Computed values

DFT (r2SCAN) predicts that the L12 CdPt$_{3}$(111) surface (slab thickness = 6.9 Å) has a work function of 5.05 eV. LDA (VWN) predicts that the tetragonal AgTi$_{2}$(110) surface in I4/mmm (slab thickness = 12.1 Å) has an electronic density of states near the Fermi level (within about 0.2 eV) of 1.347 states/eV per atom. DFT (r2SCAN) gives CuAgTi3TeP6O24 in R3 a volume of 13.0 Å3/atom. DFT-LDA predicts that the cubic dititanium carbide(001) surface (slab thickness = 8.6 Å) has a work function of 3.96 eV. DFT (PBE) gives the trigonal GeSi$_{5}$(11$\bar{2}$0) surface in P3m1 (7.8 Å thick hydrogen-passivated film) an electron affinity (EA) of 3.49 eV. DFT (PBEsol) predicts that a neutral aluminum vacancy in cubic CsAlO$_{2}$ (cesium aluminate) in Fd$\bar{3}$m (relative to the pure elements, supercell of 32 atoms) (remark: doubtful: it includes the strain energy of another functional's geometry) has a formation enthalpy of 12.61 eV. PW91 gives the orthorhombic FeMo$_{2}$(001) surface in Fmmm (slab thickness = 19.3 Å) a calculated band gap E$_{g}$ of 0.00 eV. HSE06@PBE gives a neutral native zinc interstitial in monoclinic Zn$_{3}$Hg$_{2}$MgS$_{6}$ in Cm (24 atoms/cell) a calculated max. energy gap near E$_{F}$ of 1.512 eV and a calculated occupied-unoccupied gap of 1.512 eV.